We ran optB88-vdW//rev-vdW-DF2 on SiF2I2 adsorbed on Co/Si-terminated CoSi(100) (remark: the same calculation in rev-vdW-DF2 missed its lab check on binding energies) and found that its Gibbs free energy change on adsorption (harmonic) at 200 °C and 10 Pa is 0.04 eV, its Gibbs free energy change on adsorption (harmonic) at 300 °C and 10 Pa is 0.30 eV and its Gibbs free energy change on adsorption (harmonic) at 400 °C and 10 Pa is 0.56 eV.